r²SCAN+rVV10 with HSE06 band edges run on NbS4 in C2/c finished: p-type Fermi-level pinning energy relative to the valence band maximum = -1.29 eV
r²SCAN with HSE06 band edges run on Ba2LaTaO6 in P2_1/c, No. 14, substitutional F impurity at the O site, site 4e at 0.2 0.0 0.27 (remark: further charges may be stable) finished: emission linewidth at room temperature for hole capture by the 0 charge state = 0.58 eV
r2SCAN run on La2YMg6 in P6/mmm, (10-10) surface, ending in LaMg2 over YMg2 finished: work function φ = 3.46 eV
r2SCAN run on Ag2BeGeSe4 in I-4, No. 82, (110) surface, terminated by Se over AgGe and, on the other side, terminated by Se over AgBe finished: γ_avg = 0.47 J m-2, mean direction-averaged surface stress (tensile positive) = 0.7 N/m
r²SCAN+rVV10 with HSE06 band edges run on Rb2YScTe4 in P2/m, Mg on Y's site (remark: further charges may be stable) finished: (0/1-) defect level above the top of the valence band = 0.15 eV, (0/1-) defect level below the bottom of the conduction band = 1.61 eV
HSE06 run on MgHgTe2 in R3m, No. 160, (01-18) surface, terminated by HgTe (out of MgHgTe2) over MgHgTe2, from the bulk band edges finished: IP = 5.80 eV
r²SCAN+rVV10 run on FeNbTe2 in P2_1/c, No. 14 finished: shortest Fe–Fe bond length = 2.38 angstrom, distance between the nearest iron and tellurium atoms = 2.60 angstrom, distance between the nearest iron and niobium atoms = 2.71 angstrom
r²SCAN with HSE06 band edges run on UO2Cl2 in Pnma, No. 62, U self-interstitial (remark: further charges may be stable) finished: emission linewidth at room temperature for hole capture by the +1 charge state = 0.43 eV
r²SCAN with HSE06 band edges run on BaSi2O2N2 in Pbcn, N on Si's site finished: ZPL (h⁺ capture at q = -2) = 3.34 eV, lattice reorganization energy λ (h⁺ capture, initial q = -2) = 1.21 eV, ⟨ħω⟩ (h⁺ capture, initial q = -2) = 95 meV, lower limit of the Huang-Rhys parameter for hole capture at q = -2 = 12.7, ΔE_b (classical, nonradiative hole capture, q = -2) = 0.93 eV, photoluminescence peak energy for radiative recombination of a valence-band hole with the defect in charge state -2 = 2.13 eV
r2SCAN run on Y3Au in Pnma, No. 62, (001) surface, terminated by Au over Y finished: vertical relaxation of surface gold (negative towards the centre of the slab) = -0.56 angstrom
r2SCAN run on hexagonal MnSb, (10-12) surface, terminated by Sb over 2 Mn finished: isotropic part of the surface stress tensor (positive for tension) = 1.1 N/m
r2SCAN run on orthorhombic La2TiO5, (101) surface, terminated by O over Ti finished: vertical relaxation of surface oxygen (negative towards the centre of the slab) = -0.44 angstrom
r2SCAN run on WCo3 in P-6m2, No. 187, neutral Co vacancy, site 2h at 1/3 2/3 0.27, Co-rich (remark: ends as W on Co's site beside a vacancy of W) finished: defect formation energy = 0.47 eV
r²SCAN with HSE06 band edges run on Mg3ZnO4 in P4/mmm, No. 123, substitutional Li impurity at the Mg site, site 2h at 0.5 0.5 0.25 (remark: further charges may be stable) finished: (0/1-) defect level above the top of the valence band = 0.47 eV, (0/1-) defect level below the bottom of the conduction band = 4.05 eV
r2SCAN run on Fe6GaAl in P4/mmm, (112) surface, ending in Fe6GaAl over Fe6GaAl finished: vertical relaxation of surface iron (negative towards the centre of the slab) = -0.06 angstrom, vertical relaxation of surface gallium (negative towards the centre of the slab) = 0.28 angstrom, vertical relaxation of surface aluminum (negative towards the centre of the slab) = 0.23 angstrom
r2SCAN run on V2WO8 in Cm, No. 8, self-trapped hole polaron finished: E_ST = 0.37 eV, energy level above the valence band maximum = 1.43 eV, distortion energy E_dist = 1.06 eV
r²SCAN on a learned potential's paths run on Pb4Zr3TiO12 in I4mm, No. 107, migration of the Pb vacancy, ion charge: 2, path: the easiest that leads in all three directions finished: migration energy for three-dimensional diffusion = 3.60 eV
CCSD(T) embedded in RPA+ run on Ga2O3, O migration by the vacancy mechanism, β-phase, charge +2 (remark: not checked against measurements) finished: E_m (shortest jump, 2.61 Å) = 1.64 eV
r2SCAN run on Ba3Ru2O7 in I4/mmm, No. 139, (103) surface, terminated by half a layer of O over Ba finished: work function φ = 2.32 eV
r²SCAN+rVV10 with HSE06 band edges run on HfS2 in R-3m, No. 166, substitutional F impurity at the S site, in the growth that favours it most finished: defect formation energy at the valence band maximum (q = +1) = -0.79 eV, defect formation energy at the valence band maximum (q = 0) = 0.97 eV
r²SCAN+rVV10 run on PtBi2 in Pbca, No. 61, (001) surface, terminated by Bi over Pt finished: isotropic part of the surface stress tensor (positive for tension) = -0.6 N/m
r²SCAN with HSE06 band edges run on β-RbNdMo2O8, H in an interstitial position, in the growth that favours it most finished: defect formation energy at the valence band maximum (q = +1) = -2.16 eV, defect formation energy at the valence band maximum (q = 0) = 1.77 eV, defect formation energy at the valence band maximum (q = -1) = 6.25 eV
r²SCAN+rVV10 with HSE06 band edges run on Ba4In2Te2Se5 in P4/mbm, No. 127, substitutional K impurity at the Ba site, site 4e at 0 0 0.29 (remark: further charges may be stable) finished: (0/1-) defect level above the top of the valence band = 0.49 eV, (0/1-) defect level below the bottom of the conduction band = 2.18 eV
r²SCAN+rVV10 with HSE06 band edges run on Ag2InAlSe4 in I-4, No. 82, H in an interstitial position, in the growth that favours it most finished: defect formation energy E^f for a mid-gap Fermi level = 1.45 eV